the reaction N2H4* → 2 NH2* on Mo(110) precovered with 3.6 Br per nm², 1.12 nm² cell / harmonic transition-state theory on r2SCAN+rVV10//rev-vdW-DF2 (remark: the same calculation in rev-vdW-DF2 missed its lab check on clean surfaces' barriers; any barrier to entering the layer is left out) / log10 of the reactive sticking probability at 300 °C, assuming no blocking by the layer 0.0
the reaction Rh(acac)(cod)* → Rh(CH3C(O)CHC(CH2)O)(cod)* + H* on Rh(111) precovered with 3.8 NH per nm², 1.57 nm² cell, acac: acetylacetonate, cod: 1,5-cyclooctadiene / harmonic transition-state theory on RPBE//rev-vdW-DF2 (remark: the barrier may be too high, as the path starts above the reactants' lowest state; any barrier to entering the layer is left out; may be too fast, as any rise to the separated fragments isn't counted) / log10 of the reactive sticking probability at 300 °C, assuming no blocking by the layer -26.1
reaction Ru(cymene)(chd)* → Ru(cyclo[CH2CHCHCHCHCH])(cymene)* + H* on Ru(0001) precovered with 3.8 NH per nm², 1.59 nm² cell, chd: 1,3-cyclohexadiene, cymene: p-cymene / harmonic transition-state theory on rev-vdW-DF2 (remark: this method missed its lab check on clean surfaces' barriers; any barrier to entering the layer is left out; may be too fast, as any rise to the separated fragments isn't counted) / log10 of the reactive sticking probability at 300 °C, assuming no blocking by the layer -2.4
reaction N2H4* → 2 NH2* on Ir(111) precovered with 1.2 (MeCp) per nm², in-plane cell area 1.61 nm² / harmonic transition-state theory on r2SCAN+rVV10//rev-vdW-DF2 (remark: the same calculation in rev-vdW-DF2 missed its lab check on clean surfaces' barriers; any barrier to entering the layer is left out) / log10 of the reactive sticking probability at 300 °C, assuming no blocking by the layer 0.0
reaction AlH2(EtCp)* → AlH2* + (EtCp)* on Al/Ir-terminated IrAl(110) / harmonic transition-state theory on r2SCAN+rVV10//rev-vdW-DF2 (remark: the same calculation in rev-vdW-DF2 missed its lab check on barriers; the path may rise further; only an estimate, as no saddle converged) / log10 of the reactive sticking probability at 300 °C 0.0
reaction Al(C2H5)3* → Al(C2H5)2* + C2H5* on Al/Ni-terminated NiAl(110) precovered with 3.0 (Cp) per nm², in-plane cell area 1.64 nm² / harmonic transition-state theory on RPBE//rev-vdW-DF2 (remark: may be too fast, as any rise to the separated fragments isn't counted) / log10 of the reactive sticking probability at 300 °C, assuming no blocking by the layer -29.8
Si3H8* → SiH3SiH2SiH2* + H* on the Mo/Si-terminated (110) surface of tetragonal MoSi2 / harmonic transition-state theory on RPBE//rev-vdW-DF2 (remark: it probably has a faster way to split) / log10 of the reactive sticking probability at 300 °C 0.0
the reaction Cu(hfac)(vtms)* → Cu(CF3C(O)CC(CF3)O)(vtms)* + H* on Al-terminated θ-CuAl2(001) precovered with 15.9 Al per nm², 1.83 nm² cell, hfac: hexafluoroacetylacetonate, vtms: vinyltrimethylsilane, SiC5H12 / harmonic transition-state theory on RPBE//rev-vdW-DF2 (remark: the barrier may be far too high, as the path may not begin at the reactant's lowest pose; may be too fast, as any rise to the separated fragments isn't counted) / log10 of the reactive sticking probability at 300 °C -17.7